DFT results

InNi$_{2}$PdSb (P3m1), neutral indium vacancy defect, 30-atom simulation cell, with respect to the elemental phases | AM05 (remark: doubtful: it includes the strain energy of another functional's geometry) | defect formation energy 3.25 eV